formula & case & theory & remark & result \\
\hline
methyl-functionalized amorphous SiO$_2$ (model of SiOCH) with 2.8 Si-CH$_3$/nm² and 1.4 OH/nm² & reaction MeSH → SMe* + H* (by S-H scission, opening one of the surface's Si-O bonds; MeSH = methanethiol), 1.45 nm² periodic slab, gas held at 10 Pa & transition-state theory on optB88-vdW//r2SCAN+rVV10 & r2SCAN+rVV10 missed its lab check on sticking probabilities; one patch of a glass that a learned potential made; the slab may have a lower form & Arrhenius parameter E$_a$ for the rate constant from the adsorbed state at 250 °C 1.45 eV; log10 of the surface reaction rate constant relative to the adsorbed state, k in s⁻¹, T = 250 °C -2.5; log10 of the reverse rate constant in s⁻¹ at 250 °C 3.9; log10 of the forward rate per site in s⁻¹ at 250 °C, ignoring the reverse reaction -8.3 \\
clean Ru(0001) & reaction HfCpCl3 → C5H4Cl3Hf* + H* (by C-H scission; HfCpCl3 = trichloro(cyclopentadienyl)hafnium) at a full inhibitor layer of butanethiol (bound by BuSH → C4H9S* + ½ H2; 5.7 per nm²), less one molecule per cell,, 1.57 nm² periodic slab, gas held at 10 Pa & transition-state theory on rev-vdW-DF2//r2SCAN+rVV10 & not checked against measurements; an unconfirmed saddle; with estimated vibrations & Arrhenius parameter E$_a$ for the rate constant from the adsorbed state at 250 °C 1.17 eV; log10 of the surface reaction rate constant relative to the adsorbed state, k in s⁻¹, T = 250 °C 0.7; log10 of the reverse rate constant in s⁻¹ at 250 °C 9.8; log10 γ (γ = reaction probability per collision) at 250 °C -13.7 \\